Q: What does DFT-PBEsol give for orthorhombic Al5Pt3Ti [Imm2, orthorhombic] (+3% strain along the [100] axis, no transverse cell relaxation)?
A: The DOS within ~0.2 eV of E_F is 0.586 states/eV per atom, the strain-induced change in total energy is 9.982 meV per atom and the uniaxial tensile stress (negative in compression) is 6.247 GPa.

Q: What does DFT-PBEsol give for trigonal In2NSb [P3m1, trigonal]?
A: The DOS within ~0.2 eV of E_F is 0.371 states/eV per atom.

Q: What does DFT (LDA) give for rutile RuO2 (under +3% shear between [110] and [001])?
A: The DOS within ~0.2 eV of E_F is 0.572 states/eV per atom, the strain-induced change in total energy is 3.324 meV per atom and the shearing stress is 3.534 GPa.

Q: What does BEEF-vdW give for orthorhombic Cu4Ni3Co [Cmm2, orthorhombic]?
A: The DOS within ~0.2 eV of E_F is 1.174 states/eV per atom, the spin polarisation in the vicinity of the Fermi level is -66.11 % and the max. atomic spin moment m_s is 1.673 μB.

Q: What does DFT-PBEsol give for hexagonal SnZr4C2Sb [P-6m2, hexagonal] (pressure: 6 GPa)?
A: The DOS within ~0.2 eV of E_F is 0.440 states/eV per atom.

Task: estimate the DFT-PBEsol result for monoclinic Mo3Te2S2 [C2/m, monoclinic].
Answer: DOS within ~0.2 eV of E_F 0.688 states/eV per atom

Task: estimate the r2SCAN+rVV10 result for tetragonal Cu5MnAs [P4/mmm, tetragonal] (pressure: 20 GPa).
Answer: DOS within ~0.2 eV of E_F 0.439 states/eV per atom, spin polarisation in the vicinity of the Fermi level -21.25 % and max. atomic spin moment m_s 3.875 μB

Q: What does rMS-RPBEl give for rhombohedral Li3Mg4Ge [R-3m, rhombohedral] (using the Mg4Ag3Ge cell parameters)?
A: The DOS within ~0.2 eV of E_F is 0.338 states/eV per atom.

Q: What does DFT-r2SCAN give for orthorhombic Mg3Ti5 [Cmmm, orthorhombic]?
A: The DOS within ~0.2 eV of E_F is 1.363 states/eV per atom, the G_H is 35.72 GPa, the aggregate Young's modulus Y (VRH) is 93.45 GPa, the polycrystalline Poisson's ratio ν (Hill average) is 0.308, the longitudinal wave speed c_L in a polycrystal is 6.057 km/s and the transverse acoustic velocity v_T in polycrystalline form is 3.191 km/s.

Q: What does DFT-PBEsol give for PbO2 [I41/amd]?
A: The DOS within ~0.2 eV of E_F is 0.536 states/eV per atom and the ΔE relative to the rutile structure is 63.30 meV per atom.

Q: What does TM give for orthorhombic Sn3Mg4 [Immm, orthorhombic] (pressure: 1.5 GPa)?
A: The DOS within ~0.2 eV of E_F is 0.403 states/eV per atom.

Q: What does DFT-r2SCAN give for rhombohedral Hg2Sn2Se3Te [R3m, rhombohedral]?
A: The DOS within ~0.2 eV of E_F is 0.190 states/eV per atom.

Task: estimate the DFT-HSE06 result for CuAl6 [C2/m].
Answer: DOS within ~0.2 eV of E_F 0.274 states/eV per atom

Q: What does DFT-r2SCAN give for AuGe4 [Ccce] (+1.2% biaxial strain in the (010) plane)?
A: The DOS within ~0.2 eV of E_F is 0.375 states/eV per atom.

Q: What does DFT-r2SCAN give for rhombohedral AgPt2Mg4 [R-3m, rhombohedral]?
A: The DOS within ~0.2 eV of E_F is 0.337 states/eV per atom.

Q: What does DFT-HSE06 give for Al3S4 [C2/m]?
A: The DOS within ~0.2 eV of E_F is 0.126 states/eV per atom.

Q: What does DFT-PBEsol give for tetragonal Eu4GeSTe4 [I4mm, tetragonal]?
A: The DOS within ~0.2 eV of E_F is 1.366 states/eV per atom, the spin polarisation in the vicinity of the Fermi level is 92.90 % and the max. atomic spin moment m_s is 6.840 μB.

Q: What does vdW-DF-C09 give for trigonal Bi2LaIn2Ag [P-3m1, trigonal]?
A: The DOS within ~0.2 eV of E_F is 0.581 states/eV per atom.

Task: estimate the DFT (LDA) result for tetragonal ZnPd3Lu2Si4 [P-4m2, tetragonal] (remark: doubtful).
Answer: DOS within ~0.2 eV of E_F 0.308 states/eV per atom

Task: estimate the HSE03+SOC result for orthorhombic CuBaSO [Pmmm, orthorhombic].
Answer: DOS within ~0.2 eV of E_F 0.246 states/eV per atom and mean magnitude of the group velocity on the Fermi surface 6.226 10⁵ m/s

Q: What does optPBE-vdW give for orthorhombic NiFe7 [Pmmm, orthorhombic] (-2.25% biaxial strain parallel to (001))?
A: The DOS within ~0.2 eV of E_F is 1.104 states/eV per atom, the spin polarisation in the vicinity of the Fermi level is -18.23 % and the max. atomic spin moment m_s is 2.609 μB.

Q: What does DFT-r2SCAN give for orthorhombic Bi5As4Te [Immm, orthorhombic]?
A: The DOS within ~0.2 eV of E_F is 0.358 states/eV per atom.

Task: estimate the DFT-HSE06 result for tetragonal WGe2 [I4/mmm, tetragonal] (-1.2% biaxial strain parallel to (110)).
Answer: DOS within ~0.2 eV of E_F 0.090 states/eV per atom, strain-induced change in total energy 7.119 meV per atom and mean biaxial stress (tension positive) -6.513 GPa

Q: What does rSCAN give for monoclinic PdTe5 [C2/m, monoclinic]?
A: The DOS within ~0.2 eV of E_F is 0.146 states/eV per atom.

Task: estimate the DFT-PBEsol result for triclinic GaIn2Zn2Ge [P1, triclinic] (-0.8% biaxial strain parallel to (001)).
Answer: DOS within ~0.2 eV of E_F 0.326 states/eV per atom, strain-induced change in total energy 0.981 meV per atom and mean biaxial stress (tension positive) -0.954 GPa

Task: estimate the DFT (LDA) result for ZnSbAs [P3m1].
Answer: DOS within ~0.2 eV of E_F 0.378 states/eV per atom

Q: What does MVS give for trigonal Sn3TeS3Se2 [P3m1, trigonal]?
A: The DOS within ~0.2 eV of E_F is 0.096 states/eV per atom.

Q: What does BLYP give for tetragonal NiCo2W [P4/mmm, tetragonal] ([001] axis strained uniaxially by -1.2%) (remark: doubtful: the average over energy may be far from the value at the Fermi level itself, and can even change the other way)?
A: The DOS within ~0.2 eV of E_F is 0.520 states/eV per atom.

Task: estimate the DFT-PBEsol result for SrPdNiSi5 [Imm2] (on the lattice of SrPdNiGa5).
Answer: DOS within ~0.2 eV of E_F 0.359 states/eV per atom

Q: What does DFT-r2SCAN give for rhombohedral Fe3VZr2 [R-3m, rhombohedral] (parallel (FM) spin order)?
A: The DOS within ~0.2 eV of E_F is 0.781 states/eV per atom, the spin polarisation in the vicinity of the Fermi level is 8.54 % and the max. atomic spin moment m_s is 1.967 μB.

Q: What does rev-vdW-DF2 give for Hf3Ge2 [P4/mbm] (+4.5% shear strain between [001] and [110])?
A: The DOS within ~0.2 eV of E_F is 0.707 states/eV per atom.

Task: estimate the DFT-PBEsol result for Ir3Pb4 [R-3m].
Answer: DOS within ~0.2 eV of E_F 0.532 states/eV per atom